amorphous In-Ga oxide (In:Ga = 2:1), O atom (bonded to 1 In and 2 Ga; 3.38 Å from the defect) at an O vacancy (charge +2; the missing O was bonded to 3 In and 1 Ga; nearest metals Ga at 1.8 Å, In at 2.1 Å, In at 2.1 Å, In at 2.6 Å and Ga at 3.8 Å) | LAK on r2SCAN geometries (remark: such values missed their lab check; a learned potential made the glass; includes a lasting rearrangement of the glass) | ¹⁷O NMR quadrupolar coupling parameter C_Q: 4.70 MHz
amorphous multicomponent oxide with In, Ga and Zn cations in a mole ratio of 3:2:1, O atom (bonded to 2 In and 1 Ga; 3.57 Å from the defect) at an O vacancy (charge +2; the missing O was bonded to 2 In and 1 Ga; nearest metals Ga at 2.1 Å, In at 2.4 Å, In at 2.4 Å, In at 3.5 Å and Ga at 3.7 Å) | HSE06 on r2SCAN geometries (remark: such values missed their lab check; a learned potential made the glass) | ¹⁷O NMR quadrupolar coupling parameter C_Q: 3.10 MHz
amorphous multicomponent oxide with In, Ga and Zn cations in a mole ratio of 1:4:1, O atom (bonded to 3 Ga; 3.96 Å from the defect) at interstitial H (charge -1; as a hydroxyl; nearest metals Ga at 2.2 Å, Ga at 2.7 Å, Ga at 2.7 Å, Ga at 2.8 Å and In at 3.0 Å) | LAK on r2SCAN geometries (remark: such values missed their lab check; a learned potential made the glass; metals trap two of the electrons, and in HSE06 such forms are almost never as stable as charge +1; includes a lasting rearrangement of the glass) | ¹⁷O NMR quadrupolar coupling parameter C_Q: 5.84 MHz
amorphous multicomponent oxide with In, Ga and Zn cations in a mole ratio of 2:3:1, O atom (bonded to 1 In and 2 Ga; 3.69 Å from the defect) at interstitial H (charge -1; as a hydroxyl; nearest metals Ga at 2.1 Å, Ga at 2.3 Å, In at 2.4 Å, Zn at 2.7 Å and Zn at 3.2 Å) | LAK on r2SCAN geometries (remark: such values missed their lab check; a learned potential made the glass; the structure isn't a minimum in HSE06; metals trap two of the electrons, and in HSE06 such forms are almost never as stable as charge +1) | ¹⁷O NMR quadrupolar coupling parameter C_Q: 5.04 MHz